Calculated properties

1. FeCeSb2 (No. 12): DFT-r2SCAN density 7.37 g/cm³